DFT results

r²SCAN+SOC predicts that p-type conduction in monoclinic metaboric acid (HBO2) (remark: The holes are so heavy that they may hop rather than move in bands, which the calculation assumes) has a Seebeck coefficient at 900 K (doping 1e+18 per cm³) of 883 μV/K, a Seebeck coefficient at 900 K (doping 1e+19 per cm³) of 685 μV/K, a Seebeck coefficient at 900 K (doping 1e+20 per cm³) of 487 μV/K and a Seebeck coefficient at 900 K (doping 1e+21 per cm³) of 289 μV/K.

HSE06+SOC gives electron carriers in Al2O7Si2 in No. 15 a Seebeck coefficient at 900 K (doping 1e+18 per cm³) of -529 μV/K, a Seebeck coefficient at 900 K (doping 1e+19 per cm³) of -333 μV/K and a Seebeck coefficient at 900 K (doping 1e+20 per cm³) of -152 μV/K.

HSE06+SOC predicts that p-type conduction in AsGaGeSe in No. 156 has a Seebeck coefficient at 900 K (doping 1e+18 per cm³) of 532 μV/K, a Seebeck coefficient at 900 K (doping 1e+19 per cm³) of 345 μV/K and a Seebeck coefficient at 900 K (doping 1e+20 per cm³) of 164 μV/K.

HSE06+SOC predicts that electron carriers in AgGeInSe4 in No. 82 has a Seebeck coefficient at 900 K (doping 1e+18 per cm³) of -442 μV/K, a Seebeck coefficient at 900 K (doping 1e+19 per cm³) of -250 μV/K and a Seebeck coefficient at 900 K (doping 1e+20 per cm³) of -106 μV/K.

HSE06+SOC predicts that electron carriers in Ba2Cu2HfS5 in No. 12 has a Seebeck coefficient at 900 K (doping 1e+18 per cm³) of -593 μV/K, a Seebeck coefficient at 900 K (doping 1e+19 per cm³) of -413 μV/K, a Seebeck coefficient at 900 K (doping 1e+20 per cm³) of -224 μV/K and a Seebeck coefficient at 900 K (doping 1e+21 per cm³) of -64 μV/K.

HSE06+SOC predicts that electron carriers in AgIn3P2Se2 in No. 115 has a Seebeck coefficient at 900 K (doping 1e+18 per cm³) of -343 μV/K and a Seebeck coefficient at 900 K (doping 1e+19 per cm³) of -166 μV/K.

r²SCAN+SOC gives electron carriers in rock-salt yttrium antimonide in No. 225 (remark: The undoped crystal's own electrons and holes change the coefficient by 10 μV/K or more up to 10²⁰ per cm³ at 300 K, up to 10²¹ at 600 K and up to 10²¹ at 900 K, and the second set's often at heavier doping and lower temperature too. Those values hang on the overlap, and on giving electrons and holes the same relaxation time. r2SCAN can close a real gap. HSE06 gives these bands no gap) a Seebeck coefficient at 900 K (doping 1e+18 per cm³) of -21 μV/K, a Seebeck coefficient at 900 K (doping 1e+19 per cm³) of -21 μV/K, a Seebeck coefficient at 900 K (doping 1e+20 per cm³) of -23 μV/K and a Seebeck coefficient at 900 K (doping 1e+21 per cm³) of -31 μV/K.

r²SCAN+SOC predicts that electron carriers in MoO6TeZn in No. 18 has a Seebeck coefficient at 900 K (doping 1e+18 per cm³) of -783 μV/K, a Seebeck coefficient at 900 K (doping 1e+19 per cm³) of -585 μV/K, a Seebeck coefficient at 900 K (doping 1e+20 per cm³) of -387 μV/K and a Seebeck coefficient at 900 K (doping 1e+21 per cm³) of -194 μV/K.

r²SCAN+SOC predicts that holes in C10H8CdN2O4S in P-421m has a Seebeck coefficient at 900 K (doping 1e+18 per cm³) of 738 μV/K, a Seebeck coefficient at 900 K (doping 1e+19 per cm³) of 540 μV/K, a Seebeck coefficient at 900 K (doping 1e+20 per cm³) of 342 μV/K and a Seebeck coefficient at 900 K (doping 1e+21 per cm³) of 148 μV/K.

r²SCAN+SOC gives electron carriers in CsS2Tb in No. 194 a Seebeck coefficient at 900 K (doping 1e+18 per cm³) of -658 μV/K, a Seebeck coefficient at 900 K (doping 1e+19 per cm³) of -460 μV/K, a Seebeck coefficient at 900 K (doping 1e+20 per cm³) of -265 μV/K and a Seebeck coefficient at 900 K (doping 1e+21 per cm³) of -98 μV/K.

r²SCAN+SOC predicts that p-type conduction in sodium pyrosulfate in No. 2 (remark: The holes are so heavy that they may hop rather than move in bands, which the calculation assumes) has a Seebeck coefficient at 900 K (doping 1e+18 per cm³) of 808 μV/K, a Seebeck coefficient at 900 K (doping 1e+19 per cm³) of 610 μV/K, a Seebeck coefficient at 900 K (doping 1e+20 per cm³) of 412 μV/K and a Seebeck coefficient at 900 K (doping 1e+21 per cm³) of 212 μV/K.

r²SCAN+SOC gives p-type conduction in tetragonal tungsten disilicide (remark: The undoped crystal's own electrons and holes change the coefficient by 10 μV/K or more up to 10²⁰ per cm³ at 300 K, up to 10²¹ at 600 K and up to 10²¹ at 900 K, and the second set's often at heavier doping and lower temperature too. Those values, of which some even have their sign reversed, hang on the overlap, and on giving electrons and holes the same relaxation time. HSE06 gives these bands no gap) a Seebeck coefficient at 900 K (doping 1e+18 per cm³) of 0 μV/K, a Seebeck coefficient at 900 K (doping 1e+19 per cm³) of 0 μV/K, a Seebeck coefficient at 900 K (doping 1e+20 per cm³) of 1 μV/K and a Seebeck coefficient at 900 K (doping 1e+21 per cm³) of 11 μV/K.

HSE gives electrons in DySb in Fm-3m a Seebeck coefficient at 900 K (doping 1e+18 per cm³) of -12 μV/K, a Seebeck coefficient at 900 K (doping 1e+19 per cm³) of -12 μV/K, a Seebeck coefficient at 900 K (doping 1e+20 per cm³) of -14 μV/K and a Seebeck coefficient at 900 K (doping 1e+21 per cm³) of -24 μV/K.

r²SCAN+SOC gives holes in RbLiZn2O3 in P42/mnm a Seebeck coefficient at 900 K (doping 1e+18 per cm³) of 834 μV/K, a Seebeck coefficient at 900 K (doping 1e+19 per cm³) of 636 μV/K, a Seebeck coefficient at 900 K (doping 1e+20 per cm³) of 438 μV/K and a Seebeck coefficient at 900 K (doping 1e+21 per cm³) of 243 μV/K.

r²SCAN+SOC gives electrons in Sr3BiAs in Pmmn (remark: The undoped crystal's own electrons and holes change the coefficient by 10 μV/K or more up to 10¹⁸ per cm³ at 900 K, and the second set's often at heavier doping and lower temperature too. Those values hang on the gap, and on giving electrons and holes the same relaxation time. r2SCAN usually makes a gap too narrow. HSE06 gives these bands a gap of 0.89 eV) a Seebeck coefficient at 900 K (doping 1e+18 per cm³) of -416 μV/K, a Seebeck coefficient at 900 K (doping 1e+19 per cm³) of -495 μV/K, a Seebeck coefficient at 900 K (doping 1e+20 per cm³) of -314 μV/K and a Seebeck coefficient at 900 K (doping 1e+21 per cm³) of -152 μV/K.

HSE06+SOC predicts that electron carriers in Pd2Sb in No. 36 has a Seebeck coefficient at 900 K (doping 1e+18 per cm³) of 4 μV/K, a Seebeck coefficient at 900 K (doping 1e+19 per cm³) of 4 μV/K, a Seebeck coefficient at 900 K (doping 1e+20 per cm³) of 4 μV/K and a Seebeck coefficient at 900 K (doping 1e+21 per cm³) of 2 μV/K.